DFT results

Ge7SSe5Te (No. 160); DFT-r2SCAN (remark: doubtful: it relaxed to a cell whose proportions differ from the given one's by over 8%); computed smallest direct gap 0.720 eV
CdZnGeSe4 (No. 82), +2.4% axial strain along [100] at fixed cross-section; DFT-HSE06; computed smallest direct gap 1.779 eV
ScGaAlN3 (Imm2), -3% biaxial strain in the (001) plane; B1WC; computed smallest direct gap 2.773 eV
zinc hafnium nitride (ZnHfN2) (No. 122); DD-RSH-CAM; computed smallest direct gap 4.253 eV
magnesium mercury telluride (MgHgTe2) (No. 156); B1WC; computed smallest direct gap 1.082 eV
Sc2InAl3N6 (P3m1), on the lattice of Sc2GaAl3N6; DD-RSH-CAM; computed smallest direct gap 3.803 eV
Ruddlesden-Popper Ba2SnO4 (I4/mmm), +1.6% biaxial strain in the (001) plane, other dimensions held; optB88-vdW; computed smallest direct gap 2.340 eV
Cd4Mg2STe5 (No. 156); DFT-PBEsol; computed smallest direct gap 0.856 eV
Mg2CdZn2O5 (R-3m), +0.75% uniaxial strain along [1-100]; BEEF-vdW; computed smallest direct gap 1.450 eV
cesium gallium chloride (Cs2GaCl5) (No. 107); DD-r2SCANH; computed smallest direct gap 7.182 eV
LiNbO3-type ZnTiO3 (R3c), -1.5% uniaxial strain along [0001]; DFT-PBEsol; computed smallest direct gap 2.929 eV; vs expt.: unstrained ZnTiO3 (R-3): band gap = 3.1 eV
C2H6Zn (No. 14), at 1.5 GPa; DSH; computed smallest direct gap 7.240 eV
thallium lanthanum mercury bromide (TlLaHgBr6) (No. 149), at 1 GPa; HSEsol; computed smallest direct gap 2.749 eV
AsNO (No. 9); evGW0@r2SCAN; computed smallest direct gap 5.836 eV
wurtzite beryllium sulphide; QSGW; computed smallest direct gap 7.191 eV
sodium calcium hafnium telluride (Na2CaHfTe4) (No. 10), under biaxial strain of -2.4% in the (001) plane, other dimensions fixed; DFT-HSE06; computed smallest direct gap 0.674 eV; energy relative to the unstrained cell 9.473 meV/atom; mean in-plane stress, positive in tension -2.173 GPa